DFT-r2SCAN gives HfZrTiNi2Pd2As4 (space group Pm, No. 6) a mean Bader charge on hafnium atoms of 1.76 e, a mean Bader charge on zirconium atoms of 1.64 e, a mean Bader charge on titanium atoms of 1.43 e, a mean Bader charge on nickel atoms of -0.21 e, a mean Bader charge on palladium atoms of -0.50 e and a mean Bader charge on arsenic atoms of -0.86 e. r²SCAN+U+rVV10 gives the thallium cadmium manganese chloride Tl2CdMnCl6 (space group R-3, No. 148) a mean Bader charge on thallium atoms of 0.79 e, a mean Bader charge on cadmium atoms of 1.24 e, a mean Bader charge on manganese atoms of 1.47 e and a mean Bader charge on chlorine atoms of -0.71 e. DFT-r2SCAN gives the sodium indium iridium oxide Na2In2IrO6 (space group C2/m, No. 12) a mean Bader charge on sodium atoms of 0.88 e, a mean Bader charge on indium atoms of 1.87 e, a mean Bader charge on iridium atoms of 1.71 e and a mean Bader charge on oxygen atoms of -1.20 e. DFT-r2SCAN predicts that barium hafnium sulfide (space group R-3c, No. 167) has a mean Bader charge on barium atoms of 1.55 e, a mean Bader charge on hafnium atoms of 2.27 e and a mean Bader charge on sulfur atoms of -1.27 e. DFT-r2SCAN predicts that TmRh3B2 (space group P6/mmm) has a mean Bader charge on thulium atoms of 1.69 e, a mean Bader charge on rhodium atoms of -0.51 e and a mean Bader charge on boron atoms of -0.08 e. DFT-r2SCAN gives bixbyite-type thallium(III) oxide a mean Bader charge on thallium atoms of 1.61 e and a mean Bader charge on oxygen atoms of -1.07 e. DFT-r2SCAN predicts that the iridium silver boride Ir2AgB2 (space group I4/mmm, No. 139) has a mean Bader charge on iridium atoms of -0.53 e, a mean Bader charge on silver atoms of -0.02 e and a mean Bader charge on boron atoms of 0.54 e. DFT-r2SCAN gives ScNbNi4Al2 (space group P4/mmm) a mean Bader charge on scandium atoms of 1.53 e, a mean Bader charge on niobium atoms of 1.14 e, a mean Bader charge on nickel atoms of -1.32 e and a mean Bader charge on aluminum atoms of 1.31 e. DFT-r2SCAN predicts that HfSbS (space group C2/m, No. 12) has a mean Bader charge on hafnium atoms of 1.88 e, a mean Bader charge on antimony atoms of -0.71 e and a mean Bader charge on sulfur atoms of -1.17 e. DFT-r2SCAN gives BC8 silicon a mean Bader charge on silicon atoms of 0.00 e. r²SCAN+rVV10 gives Ag3BO3 (space group P63/mmc) a mean Bader charge on silver atoms of 0.61 e, a mean Bader charge on boron atoms of 2.40 e and a mean Bader charge on oxygen atoms of -1.41 e. r²SCAN+rVV10 predicts that Nb3SI7 (space group P21/c, No. 14) has a mean Bader charge on niobium atoms of 1.35 e, a mean Bader charge on sulfur atoms of -0.84 e and a mean Bader charge on iodine atoms of -0.46 e. r²SCAN+rVV10 gives Fr4TlSbCl12 (space group P4/mmm, No. 123) a mean Bader charge on francium atoms of 0.88 e, a mean Bader charge on thallium atoms of 1.37 e, a mean Bader charge on antimony atoms of 2.33 e and a mean Bader charge on chlorine atoms of -0.60 e. DFT-r2SCAN predicts that Mg8Pd2Au intermetallic (space group Immm, No. 71) has a mean Bader charge on magnesium atoms of 1.45 e, a mean Bader charge on palladium atoms of -3.86 e and a mean Bader charge on gold atoms of -3.88 e. DFT-r2SCAN predicts that TaPt5Cu2 (space group I4/mmm) has a mean Bader charge on tantalum atoms of 1.88 e, a mean Bader charge on platinum atoms of -0.51 e and a mean Bader charge on copper atoms of 0.34 e. DFT-r2SCAN predicts that lithium magnesium germanate (space group Pmn21, No. 31) has a mean Bader charge on lithium atoms of 0.89 e, a mean Bader charge on magnesium atoms of 1.74 e, a mean Bader charge on germanium atoms of 2.42 e and a mean Bader charge on oxygen atoms of -1.49 e. DFT-r2SCAN gives scrutinyite (lead dioxide) a mean Bader charge on lead atoms of 2.19 e and a mean Bader charge on oxygen atoms of -1.09 e. r²SCAN+U predicts that the calcium titanium vanadium oxide Ca2TiVO6 (space group C2/m, No. 12) has a mean Bader charge on calcium atoms of 1.61 e, a mean Bader charge on titanium atoms of 2.37 e, a mean Bader charge on vanadium atoms of 2.23 e and a mean Bader charge on oxygen atoms of -1.30 e. DFT-r2SCAN predicts that Ba6IrAu2 intermetallic (space group Pnnm, No. 58) has a mean Bader charge on barium atoms of 0.89 e, a mean Bader charge on iridium atoms of -2.11 e and a mean Bader charge on gold atoms of -1.62 e. DFT-r2SCAN gives the barium strontium gold oxide BaSrAuO3 (space group C2/m, No. 12) a mean Bader charge on barium atoms of 1.52 e, a mean Bader charge on strontium atoms of 1.59 e, a mean Bader charge on gold atoms of 0.61 e and a mean Bader charge on oxygen atoms of -1.24 e. r²SCAN+rVV10 gives PtH2I6 (space group C2/c, No. 15) a mean Bader charge on platinum atoms of 0.09 e, a mean Bader charge on hydrogen atoms of -0.03 e and a mean Bader charge on iodine atoms of -0.01 e. DFT-r2SCAN predicts that La6ZnGa (space group I4/mmm) has a mean Bader charge on lanthanum atoms of 0.46 e, a mean Bader charge on zinc atoms of -1.21 e and a mean Bader charge on gallium atoms of -1.54 e. r²SCAN+rVV10 predicts that C2H4O2 (space group Pna21) has a mean Bader charge on carbon atoms of 0.81 e, a mean Bader charge on hydrogen atoms of 0.22 e and a mean Bader charge on oxygen atoms of -1.25 e. DFT-r2SCAN gives FeNi2 (space group I41/amd) a mean Bader charge on iron atoms of 0.42 e and a mean Bader charge on nickel atoms of -0.21 e.